Computed values

Calculations on an O atom (bonded to 1 Ga and 2 Zn at 1.86 to 1.95 Å) in low-density amorphous InGaZnO4 (5.24 g/cm³) (defect-free, quenched sample 2) with LAK on r2SCAN geometries (remark: such values missed their lab check; a learned potential made the glass) yield a quadrupole coupling C_Q of ¹⁷O of -3.12 MHz.